NaS2Tb [Fd-3m] by r2SCAN => mean atomic volume 22.8 Å^3/atom
Mg3MoO6 [R-3] by HSE06 => calculated band gap 3.82 eV
Ga2IrLiMg3Pt [P-4m2], (101) facet by r²SCAN+rVV10 => surface energy 1.08 J m⁻²
InMnO7Re [P-3], (0001) facet by r²SCAN+U+rVV10 => ionization energy 8.03 eV